Computed values

1. Tl₂InAlTe₄ (P4/nbm, No. 125): HSE06 calculated smallest direct band-gap energy Eg,dir 1.07 eV
2. Y₃Ag₂AuTe₆ (P31m, No. 157): HSE06 calculated smallest direct band-gap energy Eg,dir 2.04 eV, mass density 6.33 g/cc, formation energy with respect to competing phases 36 meV atom⁻¹